Simulation summary

When the VN(001)/wz-Al0.67Sc0.33N(0001)/VN(001) stack in short circuit (interface with P oriented into the electrode, 8 cation planes in the film, ordered zigzag chains of minority cations, film's in-plane lattice imposed on NaCl-type VN, abrupt monodomain model) is calculated with r2SCAN+rVV10 (remark: not checked against measurements), the areal density of Al(film)–N(electrode) contacts is 4.8 per nm², the minimum Al(film)–N(electrode) interatomic distance d_min is 1.94 Å, the average length of interfacial contacts between Al atoms of the film and N atoms of the electrode is 1.98 Å, the areal density of Sc(film)–N(electrode) contacts is 4.8 per nm², the minimum Sc(film)–N(electrode) interatomic distance d_min is 2.12 Å and the average length of interfacial contacts between Sc atoms of the film and N atoms of the electrode is 2.35 Å. We ran r2SCAN+rVV10 on a wurtzite Al0.86B0.14N(0001) film sandwiched between N-terminated TaN(111) electrodes under short-circuit conditions (8 cation planes thick, ordered alloy with zigzag chains of the rarer cation, rock-salt TaN strained to fit the film, single domain, at the interface that the polarization points toward) (remark: not checked against measurements; an electrode reconstructed; an interface reacted) and found that its areal density of Al(film)–N(electrode) contacts is 10.8 per nm², its minimum Al(film)–N(electrode) interatomic distance d_min is 1.91 Å, its average length of interfacial contacts between Al atoms of the film and N atoms of the electrode is 1.96 Å, its areal density of Al(film)–Ta(electrode) contacts is 10.8 per nm², its minimum Al(film)–Ta(electrode) interatomic distance d_min is 3.11 Å and its average length of interfacial contacts between Al atoms of the film and Ta atoms of the electrode is 3.19 Å.